Computed values

Q: What does DFT-PBEsol give for CsRbCd2SbAs (P1)?
A: The formation energy is -0.4 eV per atom.

Q: What does r²SCAN+SOC give for Al-site Hg (Hg(Al)) in IrAl2O6 (P4_2/mnm) (1 in 8)?
A: The density of states within about 0.4 eV of the Fermi level is 0.360 states/eV per atom.

Q: What does SevenNet-0 (machine-learned potential) give for MgScPd4Ga2 (R-3m) (remark: without LO-TO splitting)?
A: The highest zone-center phonon frequency is 251 cm⁻¹.

Q: What does hybrid DFT (HSE06) give for the (100) surface of VMoTaO6 (P-421m) (7.1 Å film)?
A: The net magnetic moment is 0.2 μB per atom.

Task: estimate the HSE12s result for the Co3Ni(100) surface (Pmmn) (7.9 Å film) (remark: doubtful: the cells may be in different spin or electronic states, so their differences needn't come from the stated change).
Answer: density of states within about 0.2 eV of the Fermi level 0.210 states/eV per atom, spin polarisation near the Fermi level -6.61 % and largest spin moment on one atom 2.255 μB

Q: What does DFT (r2SCAN) give for the FrLiMgTe2(100) surface (I-4m2) (13.9 Å film)?
A: The calculated band gap is 2.3 eV.

Task: estimate the hybrid DFT (HSE06) result for an isolated sheet of PbClI (P3m1) (2 layers) (remark: doubtful).
Answer: ionization potential 7.2 eV

Task: estimate the DFT (LDA) result for the Sc2Ag2Al(110) surface (Cmmm) (8.4 Å film).
Answer: density of states within about 0.2 eV of the Fermi level 0.979 states/eV per atom